{"formula": "substitutional nitrogen impurity (N_O) in an amorphous oxide of In and Zn in the atomic ratio 1:3", "case": "charge +1, as N bonded to an O, with O bonded to In at 2.08 Å, Zn at 2.37 Å, and N bonded to Zn at 1.97 Å, Zn at 1.99 Å, Zn at 2.02 Å, In at 2.63 Å", "xc": "DFT-r2SCAN", "remark": "a learned potential made the glass", "interatomic distance of the O–N bond [angstrom]": 1.554, "harmonic wavenumber of the highest localised defect vibration (host immobilised) [cm^-1]": 715, "Bader charge on that O atom [e]": -0.87, "Bader charge on that N atom [e]": -0.91}